| Formula | Space group | System | Theory | Remark | Result |
|---|---|---|---|---|---|
| Mo3 Re1 S8 | Imm2, #44 | +1.2% uniaxial strain parallel to [100] | PBE+D3(BJ) | - | electronic DOS in a window of about ±0.4 eV centered on the Fermi energy 0.253 states/eV per atom; strain energy per atom 1.215 meV/atom; stress along the uniaxial loading direction (positive for tension) 1.910 GPa |
| Nb1 Pt1 Se4 | P2_1/m, #11 | - | DFT-LDA | - | electronic DOS in a window of about ±0.4 eV centered on the Fermi energy 0.397 states/eV per atom |
| C3 Mo2 Si1 Zr2 | P6_3mc, #186 | -0.75% uniaxial strain parallel to [1-100] | DFT (PBEsol) | - | electronic DOS in a window of about ±0.4 eV centered on the Fermi energy 0.372 states/eV per atom; strain energy per atom 0.741 meV/atom; stress along the uniaxial loading direction (positive for tension) -2.440 GPa |
| Pt1 Si8 Ti6 Zr1 | Pm, #6 | +1.5% uniaxial strain parallel to [001] | DFT (PBEsol) | - | electronic DOS in a window of about ±0.4 eV centered on the Fermi energy 0.518 states/eV per atom; strain energy per atom 1.011 meV/atom; stress along the uniaxial loading direction (positive for tension) 1.506 GPa |
| Mo1 N3 W2 | Amm2, #38 | - | optB86b-vdW | - | electronic DOS in a window of about ±0.4 eV centered on the Fermi energy 0.535 states/eV per atom |
| Co1 Hf1 Ni1 Si2 | P4/nmm, #129 | - | DFT (PBEsol) | - | electronic DOS in a window of about ±0.4 eV centered on the Fermi energy 0.557 states/eV per atom |
| Ag2GeO3 | Cmc21 | - | DFT-LDA | doubtful | electronic DOS in a window of about ±0.4 eV centered on the Fermi energy 0.071 states/eV per atom |
| C7 Ge1 Si7 Sn1 | P3m1, #156 | +1% uniaxial strain parallel to [0001] | DFT-LDA | - | electronic DOS in a window of about ±0.4 eV centered on the Fermi energy 0.147 states/eV per atom; strain energy per atom 1.535 meV/atom; stress along the uniaxial loading direction (positive for tension) 4.178 GPa |
| Nb2 O9 Pb3 Sn1 | P4mm, #99 | - | DFT (PBE) | - | electronic DOS in a window of about ±0.4 eV centered on the Fermi energy 0.216 states/eV per atom |
| TaWMo2N4 | P3m1 | - | DFT (PBEsol) | - | electronic DOS in a window of about ±0.4 eV centered on the Fermi energy 0.408 states/eV per atom |
| β-Ag2Te | P21/c | -1.5% biaxial strain in the (001) plane | DFT (PBEsol) | - | electronic DOS in a window of about ±0.4 eV centered on the Fermi energy 0.141 states/eV per atom; strain energy per atom 2.642 meV/atom; average in-plane stress (σxx + σyy)/2 (tensile > 0) -1.310 GPa |
| Nb1 S1 Se1 | P-3m1, #164 | ordered, space group P-3m1, 15% unlike pairs | DFT-LDA | doubtful | electronic DOS in a window of about ±0.4 eV centered on the Fermi energy 0.708 states/eV per atom |
| Cr1 N3 Nb1 Ti1 | P3m1, #156 | - | MS2 | - | electronic DOS in a window of about ±0.4 eV centered on the Fermi energy 0.342 states/eV per atom; spin polarization ratio near the Fermi energy -18.39 %; largest single-site spin moment (m_max) 2.446 Bohr magnetons |
| Co1 Ge2 Ru1 V2 | Pmn2_1, #31 | - | r2SCAN meta-GGA | - | electronic DOS in a window of about ±0.4 eV centered on the Fermi energy 0.873 states/eV per atom |
| Nb1 S8 W3 | P-6m2, #187 | -1% uniaxial strain parallel to [0001] | GFN1-xTB (tight binding) | - | electronic DOS in a window of about ±0.4 eV centered on the Fermi energy 0.261 states/eV per atom; strain energy per atom 0.486 meV/atom; stress along the uniaxial loading direction (positive for tension) -0.908 GPa |
| C1 Mo1 N2 Ti2 | P-3m1, #164 | - | DFT (PBEsol) | - | electronic DOS in a window of about ±0.4 eV centered on the Fermi energy 0.400 states/eV per atom |